Formula	Space group	Case	Method	Result
LiAuAs2	No. 12	-	SevenNet-0 (machine-learned potential)	volume 22.3 Å³ per atom
MgBe3P2N6	No. 1	-	DFT-r2SCAN	density 3.208 g/cm³; mean distance to the nearest neighbour 1.678 Å; lattice constant a 4.610 Å; lattice constant b 5.051 Å; lattice constant c 5.060 Å; mean distance from Mg to its 4 nearest neighbours 2.045 Å
ordered InP0.6As0.2Sb0.2	No. 8	biaxial ε∥ = +0.75%, (001) plane	DFT-HSE06	computed smallest direct gap 0.579 eV
SrZnGa2O5	No. 5	-	DFT-r2SCAN	lowest optical phonon at the zone centre (negative if imaginary) 47.25 cm⁻¹; mean electronic relative permittivity 3.799; long-wavelength refractive index (mean over directions) 1.949